Crystal	Space group	Functional	Formation energy [eV per atom]
ZnSnSb2	I-42d	r2SCAN	-0.11